Simulation summary

## elemental silicon (Si), substitutional iron (Fe_Si), charge 0, spin 2, about Cs symmetry, nucleus: Si with 4 Si at 2.33 to 2.36 Å, 3.9 Å from the atom with the most spin, mean of 2 alike
PBEsol on HSE06 geometries results
remark: not a gapped ground state in this method; the isotropic part lacks core polarization
isotropic hyperfine constant a(²⁹Si): -5.03 MHz
anisotropic ²⁹Si hyperfine constant b (A∥ = a + 2b): -1.12 MHz

## 4H-SiC (P63mc), vacancy of C next to a vacancy of Si, 4H polytype, charge +1, spin 3/2, on the hexagonal site of C and the hexagonal site of Si, about C3v symmetry, nucleus: Si with 4 C at 1.84 to 1.90 Å, 1.84 Å from the atom with the most spin, mean of 6 alike
DD-PBE0 on HSE06 geometries results
remark: a state with opposed spins is lower; not HSE06's ground state; the isotropic part lacks core polarization
isotropic hyperfine constant a(²⁹Si): 9.95 MHz
anisotropic ²⁹Si hyperfine constant b (A∥ = a + 2b): 0.17 MHz